{"compound": "Ba2GeSi", "space_group": "Amm2", "method": "MACE-MPA-0 (machine-learned potential)", "min. optical phonon freq. at Γ (imag. as negative) [cm^-1]": 65.56}
{"compound": "orthorhombic Ni2GeSi", "space_group": "#26", "method": "PBE", "min. optical phonon freq. at Γ (imag. as negative) [cm^-1]": 121.3}
{"compound": "FeW3", "space_group": "Fm-3m", "method": "EAM (force field)", "min. optical phonon freq. at Γ (imag. as negative) [cm^-1]": 188.9}
{"compound": "monoclinic Ga3Al3As3Bi2Sb", "space_group": "#8", "method": "PET-OMat-S (machine-learned potential)", "min. optical phonon freq. at Γ (imag. as negative) [cm^-1]": 48.62}
{"compound": "tetragonal Co2ZnSn", "space_group": "#123", "method": "PBEsol", "min. optical phonon freq. at Γ (imag. as negative) [cm^-1]": 146.8}
{"compound": "rhombohedral In3GaAlSb5", "space_group": "#160", "method": "PET-OMat-S (machine-learned potential)", "min. optical phonon freq. at Γ (imag. as negative) [cm^-1]": 22.26}
{"compound": "trigonal SnGe2SeTe2", "space_group": "#156", "method": "MACE-MPA-0 (machine-learned potential)", "min. optical phonon freq. at Γ (imag. as negative) [cm^-1]": 47.68}
{"compound": "monoclinic HfZrP2Cl2", "space_group": "#6", "method": "PET-OMat-S+D3(BJ) (machine-learned potential)", "min. optical phonon freq. at Γ (imag. as negative) [cm^-1]": 89.96}
{"compound": "monoclinic Cd3Zn2S2Se3", "space_group": "#8", "method": "PET-OMAD-S (machine-learned potential)", "min. optical phonon freq. at Γ (imag. as negative) [cm^-1]": 39.26}
{"compound": "orthorhombic CuSn4", "space_group": "#68", "method": "WC", "min. optical phonon freq. at Γ (imag. as negative) [cm^-1]": 40.03}
{"compound": "tetragonal HfCoNiSi2", "space_group": "#119", "method": "PBE", "min. optical phonon freq. at Γ (imag. as negative) [cm^-1]": 134.4}
{"compound": "trigonal ScInGa2O6", "space_group": "#164", "method": "PBEsol", "min. optical phonon freq. at Γ (imag. as negative) [cm^-1]": 95.31, "average ε_∞": 4.503}
{"compound": "tetragonal CeNi2SiGe", "space_group": "#107", "method": "PBE", "min. optical phonon freq. at Γ (imag. as negative) [cm^-1]": 73.19}
{"compound": "orthorhombic TiNbGe2", "space_group": "#65", "method": "PBEsol", "min. optical phonon freq. at Γ (imag. as negative) [cm^-1]": 33.89}
{"compound": "monoclinic Sb4AsTe4Br", "space_group": "#8", "method": "MACE-MPA-0+D3(BJ) (machine-learned potential)", "min. optical phonon freq. at Γ (imag. as negative) [cm^-1]": 40.46}
{"compound": "monoclinic SnGeSb4Te8", "space_group": "#8", "method": "PET-MAD-S 1.6+D3(BJ) (machine-learned potential)", "min. optical phonon freq. at Γ (imag. as negative) [cm^-1]": 33.93}